Calculated properties

Calculations on thermal ALD of Mo on Mo(110) from MoO2F2, then HCHO (doses: 10 Pa for 2 s then 100 Pa for 10 s, with 5 s purges) with a mean-field microkinetic model on r2SCAN+rVV10//rev-vdW-DF2 (worse than guessing on published processes) (remark: this model missed its lab check; saturation is unsure, as dense layers rebuild the surface; no growth of Mo, with solid MoO2 favoured; that may be false, as this functional puts deposition too far uphill) yield a net growth per cycle (GPC) of Mo at 300 °C of 0.00 atoms/nm² and a net growth per cycle (GPC) of Mo at 400 °C of 0.00 atoms/nm².
Calculations on three-step thermal ALD of Mo3Si with MoF6, Si2Cl6 and H2 pulses, in that order, on Si-terminated Mo3Si(110) (doses: 10 Pa for 2 s then 100 Pa for 10 s then 100 Pa for 10 s, with 5 s purges) with a mean-field microkinetic model on optB88-vdW//rev-vdW-DF2 (worse than guessing on published processes) (remark: this model missed its lab check; saturation is unsure, as dense layers rebuild the surface; no growth of Mo3Si; that may be false, as this functional puts deposition too far uphill) yield a net growth per cycle (GPC) of Mo at 200 °C of 0.00 atoms/nm² and a net growth per cycle (GPC) of Si at 200 °C of 0.00 atoms/nm².
With a mean-field microkinetic model on rev-vdW-DF2 (worse than guessing on published processes), we obtain for the thermal ALD cycle Mo(CO)6 → purge → SiCl4 → purge → H2 → purge for MoSi2 on Si-terminated MoSi2(112) of the tetragonal phase (doses: 10 Pa for 2 s then 100 Pa for 10 s then 100 Pa for 10 s, with 5 s purges) (remark: this model missed its lab check; the model has no sink for the precursor's carbon, so any that stays limits growth; no growth of MoSi2; that may be false, as this functional puts deposition too far uphill; not yet steady) a net growth per cycle (GPC) of Mo at 300 °C of 0.00 atoms/nm², a net growth per cycle (GPC) of Si at 300 °C of 0.00 atoms/nm², a net growth per cycle (GPC) of Mo at 400 °C of 0.0076 atoms/nm² and a net growth per cycle (GPC) of Si at 400 °C of 0.015 atoms/nm².